Calculated properties

| compound | case | method | remark | result |
|---|---|---|---|---|
| AlN(0001) with a 3:4 ratio of adsorbed F to top-layer Al | surface Al atom (bonded to 3 N and F; 1.8 Å below the adsorbate-free surface's top heavy atom) beside intact adsorbed HF, at a coverage of 1.00/nm² | HSE06 ΔSCF on r2SCAN+rVV10 geometries | its lab check passed, but had no case like this; the slab has an unscreened polarization field; partly dissociated, with a bond stretched by over 18%; the slab's own field lowers the top's lines by roughly 0.55 eV against the substrate's; a bond of the surface opens | aluminum 2p3/2 core-electron binding energy shift (ΔCEBE) from the same level in the substrate 1.01 eV |
| bare amorphous Al2O3 | surface Al atom (bonded to 3 O, and to S of the adsorbate; level with the adsorbate-free surface's top heavy atom) beside reacted EtSH (split into C2H5S (on Al) and H (on O)), coverage 0.90 per nm² | PBEsol ΔSCF on r2SCAN+rVV10 geometries | its lab check passed, but had no case like this; one small patch, and a learned potential made the glass; other products may be lower | aluminum 2p3/2 core-electron binding energy shift (ΔCEBE) from the same level in the substrate -0.60 eV |
| α-cristobalite SiO₂(101) with 4.9 Q³ silanols/nm² | Al atom (bonded to 2 C and Cl, and to O of the surface) of intact adsorbed [AlMe2Cl]2, at a coverage of 0.61/nm² | r2SCAN ΔSCF on r2SCAN+rVV10 geometries | not checked against measurements; partly dissociated, with a bond stretched by over 18% | core-level Al 2p3/2 binding-energy shift (relative to Al bonded to 2 C and 2 Cl in gaseous [AlMe2Cl]2) -0.60 eV; initial-state part of the Al 2p3/2 shift (relative to Al bonded to 2 C and 2 Cl in gaseous [AlMe2Cl]2) -0.08 eV; final-state (screening) part of the Al 2p3/2 shift (relative to Al bonded to 2 C and 2 Cl in gaseous [AlMe2Cl]2) -0.52 eV |
| clean (111) surface of iridium | Al atom (in C2H6Al; bonded to 2 C, and to 3 Ir of the surface) of the adsorbed product of the step AlHMe2 → AlMe2* + H*, at a coverage of 0.98/nm² | PBEsol ΔSCF on r2SCAN+rVV10 geometries | not checked against measurements; the product may have lower forms | core-level Al 2p3/2 binding-energy shift (relative to Al bonded to H and 2 C in gaseous AlHMe2, after adding the adsorbate-free surface's work function) -1.55 eV |
| bare (001) surface of monoclinic HfO₂ | Al atom (bonded to 3 C, and to O of the surface) of intact adsorbed AlMe3, at a coverage of 0.95/nm² | PBEsol ΔSCF on r2SCAN+rVV10 geometries | not checked against measurements; the surface is metastable, as it has a lower form; at best metastable, as a reacted form is lower | Al 2p3/2 chemical shift referenced to Al bonded to 3 C in trimethylaluminum (TMA) vapor -1.21 eV |
| clean (111) surface of copper | Al atom (bonded to 9 Cu of the surface) of the adsorbed product of the step AlMe* → Al* + Me* (earlier: AlMe3 monomer dissociates at its bond to Me, then the fragment gives Me to the face), at a coverage of 1.14/nm² | r2SCAN ΔSCF on r2SCAN+rVV10 geometries | not checked against measurements; the product may have lower forms | core-level Al 2p3/2 binding-energy shift (relative to Al bonded to 3 C in gaseous AlMe3, after adding the adsorbate-free surface's work function) -2.15 eV; initial-state part of the Al 2p3/2 shift (relative to Al bonded to 3 C in gaseous AlMe3, after adding the adsorbate-free surface's work function) 1.63 eV; final-state (screening) part of the Al 2p3/2 shift (relative to Al bonded to 3 C in gaseous AlMe3, after adding the adsorbate-free surface's work function) -3.78 eV |
| OH-terminated amorphous Ta₂O₅ (4.7 OH nm⁻²) | Al atom (in C4H10Al; bonded to 2 C, and to 2 O of the surface) of the adsorbed product of the step O-H* + AlEt3 → O-AlEt2* + C2H6, at a coverage of 0.79/nm² | PBEsol ΔSCF on r2SCAN+rVV10 geometries | not checked against measurements; one small patch, and a learned potential made the glass; the surface is metastable, as it has a lower form; the product may have lower forms | Al 2p3/2 core-level shift (CLS) referenced to Al with 3 bonded C neighbors in the isolated AlEt3 molecule -1.95 eV |
| clean GaN(10-10) surface | Al atom (bonded to 2 C and Cl, and to N of the surface) of intact adsorbed AlMe2Cl, at a coverage of 1.01/nm² | r2SCAN ΔSCF on r2SCAN+rVV10 geometries | not checked against measurements; at best metastable, as a reacted form is lower | Al 2p3/2 binding energy shift relative to Al bonded to 2 C and Cl in gas-phase AlMe2Cl -2.54 eV; initial-state component of the Al 2p3/2 core-level binding energy shift, referenced to Al bonded to 2 C and Cl in isolated gas-phase AlMe2Cl -0.93 eV; Al 2p3/2 core-level shift, final-state (screening) term, referenced to Al bound to 2 C and Cl in gaseous Al(CH3)2Cl -1.61 eV |
| hydroxylated anatase TiO₂(001) slab with 4.7 terminally bound OH per nm² of surface | Al atom (in AlCl2; bonded to 2 Cl, and to 2 O of the surface) of the adsorbed product of the step O-H* + AlCl3 → O-AlCl2* + HCl, at a coverage of 0.78/nm² | PBEsol ΔSCF on r2SCAN+rVV10 geometries | not checked against measurements; the real surface's full reconstruction is left out; the product may have lower forms | ΔBE(Al 2p3/2) vs. gas-phase AlCl₃ (reference Al bonded to 3 Cl) -2.72 eV |